At the r2SCAN level, Rb2Te (P6_3/mmc) shows a mass per unit volume of 3.86 g/cc, an energy above the convex hull of competing phases of 31 meV/atom and a cohesion energy of 2.43 eV per atom. In experiments on Rb2Te (phase not stated), the density is 3.62 g/cm³ (pycnometric). According to r2SCAN, Ti6Ga2C (P-3m1) has a mass per unit volume of 5.37 g/cc, an energy above the convex hull of competing phases of 44 meV/atom, a cohesion energy of 5.13 eV per atom and a total DOS at the Fermi energy of 0.75 per eV per atom. According to r2SCAN+U, Ca3Cr2LaO12Ti2 (Pm) has a mass per unit volume of 4.83 g/cc and an energy above the convex hull of competing phases of 14 meV/atom. At the r2SCAN level, double perovskite Ba2CaO6Os shows a mass per unit volume of 6.82 g/cc, an energy above the convex hull of competing phases of -63 meV/atom, a cohesion energy of 5.67 eV per atom and a total DOS at the Fermi energy of 0.52 per eV per atom. At the rev-vdW-DF2 level, AsIrK (P4/nmm) shows a mass per unit volume of 6.16 g/cc, an energy above the convex hull of competing phases of 21 meV/atom and a total DOS at the Fermi energy of 0.57 per eV per atom. At the r2SCAN level, tetragonal CoH5Mg2 shows a mass per unit volume of 2.95 g/cc, an energy above the convex hull of competing phases of -59 meV/atom and a cohesion energy of 2.77 eV per atom. In experiments on it, the density is 2.882 g/cm³. At the r2SCAN level, CaMg5 (P-62m) shows a mass per unit volume of 1.76 g/cc, an energy above the convex hull of competing phases of 44 meV/atom, a cohesion energy of 1.80 eV per atom and a total DOS at the Fermi energy of 0.49 per eV per atom. At the PBEsol level, CoGe4Mn3Pr2 (P-4m2) shows a mass per unit volume of 7.82 g/cc, an energy above the convex hull of competing phases of 25 meV/atom and a total DOS at the Fermi energy of 0.48 per eV per atom. At the r2SCAN level, MgMnGe (P-62m) shows a mass per unit volume of 4.87 g/cc, an energy above the convex hull of competing phases of 64 meV/atom, a cohesion energy of 3.18 eV per atom and a total DOS at the Fermi energy of 0.41 per eV per atom. According to r2SCAN+U, Ga2O4V (Imma) has a mass per unit volume of 5.78 g/cc, an energy above the convex hull of competing phases of 49 meV/atom and a total DOS at the Fermi energy of 0.04 per eV per atom. At the r2SCAN+rVV10 level, rocksalt BaTe (Fm-3m) shows a mass per unit volume of 5.10 g/cc, an energy above the convex hull of competing phases of -314 meV/atom and a cohesion energy of 4.48 eV per atom. When it is measured, the density is 5.13 g/cm³ (298 K) and the cohesive energy is 707 kJ/mol, or 3.66 eV per atom (heats of formation). According to r2SCAN+U, MnO4V (Cmcm) has a mass per unit volume of 3.99 g/cc and an energy above the convex hull of competing phases of 29 meV/atom. According to r2SCAN, CuInMgTe3 (Cm) has a mass per unit volume of 5.14 g/cc, an energy above the convex hull of competing phases of 25 meV/atom and a cohesion energy of 3.04 eV per atom. At the r2SCAN+rVV10 level, antiperovskite Ca3NSb shows a mass per unit volume of 3.78 g/cc, an energy above the convex hull of competing phases of -136 meV/atom and a cohesion energy of 4.18 eV per atom. At the r2SCAN level, CoGd2Sn4 (Amm2) shows a mass per unit volume of 8.34 g/cc, an energy above the convex hull of competing phases of 35 meV/atom, a cohesion energy of 4.18 eV per atom and a total DOS at the Fermi energy of 0.45 per eV per atom. At the r2SCAN level, N2Nb3 (Immm) shows a mass per unit volume of 8.24 g/cc, an energy above the convex hull of competing phases of 96 meV/atom, a cohesion energy of 6.85 eV per atom and a total DOS at the Fermi energy of 0.54 per eV per atom.